| formula | symmetry | case | theory | remark | result |
|---|---|---|---|---|---|
| Ge<sub>2</sub>O<sub>7</sub>ScY | C2 | electron carriers | r2SCAN with spin–orbit coupling | - | thermopower at 900 K for a doping level of 1e+18 cm⁻³ -547 μV/K; thermopower at 900 K for a doping level of 1e+19 cm⁻³ -350 μV/K; thermopower at 900 K for a doping level of 1e+20 cm⁻³ -167 μV/K; thermopower at 900 K for a doping level of 1e+21 cm⁻³ -53 μV/K |
| Bi<sub>2</sub>S<sub>4</sub>Sn<sub>3</sub>Te<sub>2</sub> | R-3m | electron carriers | HSE06 with spin–orbit coupling | - | thermopower at 900 K for a doping level of 1e+18 cm⁻³ 4 μV/K; thermopower at 900 K for a doping level of 1e+19 cm⁻³ -40 μV/K; thermopower at 900 K for a doping level of 1e+20 cm⁻³ -127 μV/K |
| rubidium lithium chromium oxide RbLiCrO<sub>4</sub> | P31c | electron carriers | HSE06 with spin–orbit coupling | The electrons are so heavy that they may hop rather than move in bands, which the calculation assumes | thermopower at 900 K for a doping level of 1e+18 cm⁻³ -870 μV/K; thermopower at 900 K for a doping level of 1e+19 cm⁻³ -672 μV/K; thermopower at 900 K for a doping level of 1e+20 cm⁻³ -473 μV/K; thermopower at 900 K for a doping level of 1e+21 cm⁻³ -274 μV/K |
| thallium telluride Tl<sub>2</sub>Te<sub>3</sub> | C2/c | holes | r2SCAN with spin–orbit coupling | The undoped crystal's own electrons and holes change the coefficient by 10 μV/K or more up to 10¹⁸ per cm³ at 600 K and up to 10¹⁹ at 900 K, and the second set's often at heavier doping and lower temperature too. Those values, of which some even have their sign reversed, hang on the gap, and on giving electrons and holes the same relaxation time. r2SCAN usually makes a gap too narrow. HSE06 gives these bands a gap of 0.68 eV | thermopower at 900 K for a doping level of 1e+18 cm⁻³ -174 μV/K; thermopower at 900 K for a doping level of 1e+19 cm⁻³ 155 μV/K; thermopower at 900 K for a doping level of 1e+20 cm⁻³ 306 μV/K; thermopower at 900 K for a doping level of 1e+21 cm⁻³ 132 μV/K |